DFT results

formula	space group	functional	result
orthorhombic Mg2Au5Ge	Cmmm	DFT-r2SCAN	CIELAB lightness L* 90; a* 0.00; b* (CIELAB color) 3; chroma C* 3
orthorhombic Ta6Mo5Zn	Immm	DFT-r2SCAN	real part of the dielectric constant at a wavelength of 633 nm -1.0; ε″(633 nm) 28
NiPdTe6	R-3	DFT-HSE06	calculated electronic band gap 0.0 eV
Zr2PtCu	P21/m	DFT-r2SCAN	Zr 4d projected DOS at the Fermi level (states/eV per Zr atom) 0.97; Pt 5d projected DOS at the Fermi level (states/eV per Pt atom) 0.14; Cu 3d projected DOS at the Fermi level (states/eV per Cu atom) 0.16